Calculated properties

Compound, Space group, Theory, Calculated minimum direct band gap [eV]
KH3N3C3O3Cl, R3m, HISS, 7.006
SrMgNH, No. 160, DSH, 3.582